Calculated properties

## HfSi [Pnma], (011) surface, outer planes as cut: Si2/Hf2/Hf2/Si2 at depths of 0.0/0.8/1.6/2.4 Å, axes: 6.9 × 3.8 × 5.2 Å
r2SCAN+rVV10//rev-vdW-DF2 results
remark: not checked against measurements
work function: 4.45 eV

## Co/Ir(111) surface alloy with 0.25 ML Co in the top layer
RPBE results
remark: the added element's arrangement is assumed
work function: 5.21 eV

## Ni2Al3 [P-3m1], (10-12) surface, outer planes as cut: AlNi/Al/AlNi/AlNi at depths of 0.0/0.7/1.5/2.0 Å, axes: 4.0 × 4.0 × 4.9 Å
rev-vdW-DF2 results
remark: not checked against measurements
work function: 3.84 eV

## cubic gold(111) surface [Fm-3m], slab t = 16.7 Å, (1×1) relaxed, layer spacing at cut d = 2.38 Å
r²SCAN results
work function: 5.15 eV
observed: work function 5.31 eV (fcc, (111) face)

## cubic AlMo3(110) surface [Pm-3n], outer planes as cut: Al2/Mo2/Mo2/Mo2 at depths of 0.0/0.9/1.8/2.6 Å
RPBE//rev-vdW-DF2 results
remark: not checked against measurements
work function: 4.11 eV

## Al/Cu(111) surface alloy with 0.25 ML Al in the top layer
PBEsol results
remark: the added element's arrangement is assumed
work function: 4.82 eV

## ZrSi2 [Cmcm], (011) surface, outer planes as cut: Si/Zr/Si2/Zr at depths of 0.0/0.2/0.7/1.2 Å, axes: 3.7 × 14.8 × 3.7 Å
rev-vdW-DF2 results
remark: not checked against measurements; the surface reconstructs far from this termination
work function: 3.99 eV
observed: ZrSi2 (Cmcm): work function 3.95 eV

## hexagonal Al5W(10-11) surface [P6_322], outer planes as cut: Al/Al/Al/W at depths of 0.0/0.3/0.7/1.0 Å
r2SCAN+rVV10//rev-vdW-DF2 results
remark: not checked against measurements; the surface reconstructs far from this termination
work function: 4.38 eV